Calculated properties

- InGaZnO4 (amorphous, low density, 5.53 g/cm³), Zn atom (neighbours O at 1.90 and 1.96 Å; H at 1.55 Å; nearest metal Zn at 2.98 Å; 1.55 Å from the defect) at an O vacancy holding two H (charge 0; as two H on metals; the missing O was bonded to 3 In and 1 Ga; nearest metals Ga at 1.9 Å, In at 2.3 Å, In at 2.4 Å, In at 2.8 Å and In at 3.6 Å): r2SCAN (remark: such values missed their lab check; a learned potential made the glass; includes a lasting rearrangement of the glass) quadrupole coupling C_Q of ⁶⁷Zn 46.4 MHz, field-gradient asymmetry η 0.76